DFT (PBEsol) run on monoclinic P21/c Hf0.5Zr0.5O2 doped with 6.25% Ce on the cation sites, clamped to the polar phase's (001) plane at -3% biaxial strain, in its own lowest orientation, one quasi-random Hf15Zr15Ce2O64 cell (remark: not checked against measurements) finished: shortest pseudocubic lattice parameter = 4.909 Å, intermediate pseudocubic lattice parameter = 5.103 Å, length of the longest pseudocubic cell edge = 5.439 Å
DFT (PBEsol) run on antipolar orthorhombic (Pbca) ZrO2 with La on 6.25% of the cation sites and compensating vacancies on 1.56% of the O sites, with the dopants filling adjacent cation planes in turn, normal to the polar phase's b axis, stress-free, Zr30La2O63 cell (remark: not checked against measurements) finished: shortest pseudocubic lattice parameter = 5.053 Å, intermediate pseudocubic lattice parameter = 5.113 Å, length of the longest pseudocubic cell edge = 5.273 Å
DFT (PBEsol) run on antipolar orthorhombic (Pbca) ZrO2 with Gd on 12.5% of the cation sites and Nb on 12.5% of the cation sites, stress-free, one quasi-random Zr24Gd4Nb4O64 cell (remark: not checked against measurements) finished: shortest pseudocubic lattice parameter = 5.046 Å, intermediate pseudocubic lattice parameter = 5.099 Å, length of the longest pseudocubic cell edge = 5.262 Å
DFT (PBEsol) run on HfO2:Al (12.5 cat%) in the monoclinic P21/c phase with compensating V_O on 3.12% of sites, clamped to the polar phase's (001) plane at +2% biaxial strain, in its own lowest orientation, one quasi-random Hf28Al4O62 cell (remark: not checked against measurements) finished: shortest pseudocubic lattice parameter = 5.039 Å, intermediate pseudocubic lattice parameter = 5.076 Å, length of the longest pseudocubic cell edge = 5.348 Å
r²SCAN+rVV10 run on Hf0.5Zr0.5O2:Pb (6.25 cat%) in the monoclinic P21/c phase with compensating V_O on 3.12% of sites, stress-free, one quasi-random Hf15Zr15Pb2O62 cell (remark: not checked against measurements) finished: shortest pseudocubic lattice parameter = 5.082 Å, intermediate pseudocubic lattice parameter = 5.244 Å, length of the longest pseudocubic cell edge = 5.270 Å
DFT-LDA run on non-polar orthorhombic (Pbcn) HfO2 with Nb on 3.12% of the cation sites and N on 1.56% of the anion sites, stress-free, one quasi-random Hf31NbO63N cell (remark: not checked against measurements) finished: shortest pseudocubic lattice parameter = 4.878 Å, intermediate pseudocubic lattice parameter = 5.144 Å, length of the longest pseudocubic cell edge = 5.647 Å
DFT (PBEsol) run on HfO2:Sr (3.12 cat%) in the monoclinic P21/c phase with compensating V_O on 1.56% of sites, clamped to the polar phase's (111) plane at +1% biaxial strain, in its own lowest orientation, one quasi-random Hf31SrO63 cell (remark: not checked against measurements) finished: shortest pseudocubic lattice parameter = 4.918 Å, intermediate pseudocubic lattice parameter = 5.085 Å, length of the longest pseudocubic cell edge = 5.288 Å
DFT (PBEsol) run on ZrO2:Al (18.8 cat%) in the monoclinic P21/c phase with compensating V_O on 4.69% of sites, stress-free, one quasi-random Zr26Al6O61 cell (remark: not checked against measurements) finished: shortest pseudocubic lattice parameter = 5.057 Å, intermediate pseudocubic lattice parameter = 5.127 Å, length of the longest pseudocubic cell edge = 5.235 Å
DFT-LDA run on monoclinic P21/c HfO2 doped with 25% Sn on the cation sites, stress-free, one quasi-random Hf24Sn8O64 cell (remark: not checked against measurements) finished: shortest pseudocubic lattice parameter = 5.064 Å, intermediate pseudocubic lattice parameter = 5.110 Å, length of the longest pseudocubic cell edge = 5.260 Å
DFT (PBEsol) run on Hf0.5Zr0.5O2 in the orthorhombic Pbcn structure with 12.5% Ga and 12.5% Ta substitution on the cation sublattice, stress-free, one quasi-random Hf12Zr12Ga4Ta4O64 cell (remark: not checked against measurements) finished: shortest pseudocubic lattice parameter = 4.880 Å, intermediate pseudocubic lattice parameter = 5.134 Å, length of the longest pseudocubic cell edge = 5.658 Å
DFT-LDA run on ZrO2, tetragonal, S.G. P42/nmc, 6.25% of cation sites occupied by Ti, clamped to the polar phase's (001) plane at -3% biaxial strain, in its own lowest orientation, one quasi-random Zr30Ti2O64 cell (remark: not checked against measurements) finished: shortest pseudocubic lattice parameter = 4.845 Å, intermediate pseudocubic lattice parameter = 5.045 Å, length of the longest pseudocubic cell edge = 5.166 Å
r²SCAN+rVV10 run on tetragonal P42/nmc phase of Hf0.5Zr0.5O2 with Gd (6.25% of cation sites) and Si (3.12% of cation sites), charge-balanced by vacancies on 1.56% of the O sublattice, stress-free, one quasi-random Zr15Hf14Gd2SiO63 cell (remark: not checked against measurements) finished: shortest pseudocubic lattice parameter = 5.086 Å, intermediate pseudocubic lattice parameter = 5.086 Å, length of the longest pseudocubic cell edge = 5.165 Å
r²SCAN+rVV10 run on monoclinic (P21/c) ZrO2 with Ca on 9.38% of the cation sites and compensating vacancies on 4.69% of the O sites, stress-free, one quasi-random Zr29Ca3O61 cell (remark: not checked against measurements) finished: shortest pseudocubic lattice parameter = 5.177 Å, intermediate pseudocubic lattice parameter = 5.202 Å, length of the longest pseudocubic cell edge = 5.331 Å
DFT (PBEsol) run on Si-doped antipolar orthorhombic Pbca Hf0.5Zr0.5O2 with 6.25% of the cation sites occupied by Si, clamped to the polar phase's (111) plane at -2% biaxial strain, in its own lowest orientation, one quasi-random Hf15Zr15Si2O64 cell (remark: not checked against measurements) finished: shortest pseudocubic lattice parameter = 4.964 Å, intermediate pseudocubic lattice parameter = 5.024 Å, length of the longest pseudocubic cell edge = 5.174 Å
DFT (PBEsol) run on non-polar orthorhombic (Pbcn) HfO2 with Al on 12.5% of the cation sites, Ti on 6.25% of the cation sites and compensating vacancies on 3.12% of the O sites, stress-free, one quasi-random Hf26Al4Ti2O62 cell (remark: not checked against measurements) finished: shortest pseudocubic lattice parameter = 4.859 Å, intermediate pseudocubic lattice parameter = 5.130 Å, length of the longest pseudocubic cell edge = 5.599 Å
r2SCAN meta-GGA run on tetragonal P42/nmc phase of ZrO2 with La (12.5% of cation sites) and Ge (6.25% of cation sites), charge-balanced by vacancies on 3.12% of the O sublattice, stress-free, one quasi-random Zr26La4Ge2O62 cell (remark: not checked against measurements; the tetragonal cell is distorted, and is tetragonal only on average) finished: shortest pseudocubic lattice parameter = 5.161 Å, intermediate pseudocubic lattice parameter = 5.205 Å, length of the longest pseudocubic cell edge = 5.210 Å
DFT-LDA run on tetragonal (P42/nmc) ZrO2 with Y on 6.25% of the cation sites and compensating vacancies on 1.56% of the O sites, clamped to the polar phase's (111) plane at 0% biaxial strain, in its own lowest orientation, one quasi-random Zr30Y2O63 cell (remark: not checked against measurements) finished: shortest pseudocubic lattice parameter = 5.044 Å, intermediate pseudocubic lattice parameter = 5.057 Å, length of the longest pseudocubic cell edge = 5.124 Å
DFT-LDA run on t-ZrO2:Gd (P42/nmc) with 12.5% Gd on the cation sublattice and 3.12% charge-compensating V_O on the O sublattice, clamped to the polar phase's (111) plane at 0% biaxial strain, in its own lowest orientation, one quasi-random Zr28Gd4O62 cell (remark: not checked against measurements; the tetragonal cell is distorted, and is tetragonal only on average) finished: shortest pseudocubic lattice parameter = 5.100 Å, intermediate pseudocubic lattice parameter = 5.105 Å, length of the longest pseudocubic cell edge = 5.109 Å
DFT (PBEsol) run on tetragonal (P42/nmc) Hf0.5Zr0.5O2 with La on 12.5% of the cation sites and compensating vacancies on 3.12% of the O sites, clamped to the polar phase's (001) plane at -2% biaxial strain, in its own lowest orientation, one quasi-random Hf14Zr14La4O62 cell (remark: not checked against measurements; the tetragonal cell is distorted, and is tetragonal only on average) finished: shortest pseudocubic lattice parameter = 5.004 Å, intermediate pseudocubic lattice parameter = 5.173 Å, length of the longest pseudocubic cell edge = 5.212 Å
DFT-LDA run on dual cation-doped m-Hf0.5Zr0.5O2 (P21/c) with Y on 6.25% and Ce on 3.12% of cation sites and charge-compensating vacancies on 1.56% of O sites, stress-free, one quasi-random Zr15Hf14Y2CeO63 cell finished: shortest pseudocubic lattice parameter = 5.116 Å, intermediate pseudocubic lattice parameter = 5.176 Å, length of the longest pseudocubic cell edge = 5.263 Å
HSE06 hybrid DFT run on dual cation-doped m-ZrO2 (P21/c) with Y on 6.25% and Ce on 3.12% of cation sites and charge-compensating vacancies on 1.56% of O sites, stress-free, one quasi-random Zr29Y2CeO63 cell (remark: not checked against measurements) finished: shortest pseudocubic lattice parameter = 5.178 Å, intermediate pseudocubic lattice parameter = 5.217 Å, length of the longest pseudocubic cell edge = 5.340 Å
DFT (PBEsol) run on Hf0.5Zr0.5O2:Al (6.25 cat%) in the monoclinic P21/c phase with compensating V_O on 1.56% of sites, clamped to the polar phase's (111) plane at +3% biaxial strain, in its own lowest orientation, one quasi-random Hf15Zr15Al2O63 cell (remark: not checked against measurements) finished: shortest pseudocubic lattice parameter = 4.966 Å, intermediate pseudocubic lattice parameter = 5.129 Å, length of the longest pseudocubic cell edge = 5.297 Å
r2SCAN meta-GGA run on Hf0.5Zr0.5O2 with the monoclinic P21/c crystal structure, clamped to the polar phase's (011) plane at -3% biaxial strain, in its own lowest orientation, one quasi-random Hf16Zr16O64 cell (remark: not checked against measurements) finished: shortest pseudocubic lattice parameter = 5.109 Å, intermediate pseudocubic lattice parameter = 5.165 Å, length of the longest pseudocubic cell edge = 5.399 Å
DFT (PBEsol) run on ZrO2, tetragonal, S.G. P42/nmc, 6.25% of cation sites occupied by Ge, clamped to the polar phase's (111) plane at -2% biaxial strain, in its own lowest orientation, one quasi-random Zr30Ge2O64 cell (remark: not checked against measurements) finished: shortest pseudocubic lattice parameter = 5.046 Å, intermediate pseudocubic lattice parameter = 5.052 Å, length of the longest pseudocubic cell edge = 5.221 Å